BaPdSi [P213], (110) surface
functional: r²SCAN
surface energy σ: 0.88 J/m²

LaSeF [P63/mmc], (10-11) surface
functional: r²SCAN
surface energy σ: 0.69 J/m²

SO3 [P21/c], (001) surface
functional: r2SCAN+rVV10
surface energy σ: 0.12 J/m²

Ge5SeS4 [C2/m], (31-2) surface
functional: r2SCAN+rVV10
surface energy σ: 0.31 J/m²

Li$_2$CdSiS$_4$(230) surface [Pmn2$_1$]
functional: r²SCAN
surface energy σ: 0.36 J/m²

Hf$_2$CuSi$_4$(111) surface [Cmcm]
functional: r²SCAN
surface energy σ: 1.90 J/m²

melilite-type Y$_2$Be$_2$SiO$_7$(201) surface
functional: r²SCAN
surface energy σ: 1.46 J/m²

Gd$_2$AgIn$_3$(012) surface [Pmm2]
functional: r²SCAN
surface energy σ: 1.04 J/m²

In$_2$Ga$_4$O$_9$(10$\bar{1}$0) surface [P$\bar{3}$c1]
functional: r²SCAN
surface energy σ: 1.33 J/m²

Cu2InAlSe2S2 [P1], (10-1) surface
functional: r²SCAN
surface energy σ: 0.50 J/m²

Pd$_4$GeSb(111) surface [Pnma]
functional: RPBE
surface energy σ: 0.71 J/m²

ThB$_4$(201) surface [P4/mbm]
functional: r2SCAN+rVV10
surface energy σ: 2.31 J/m²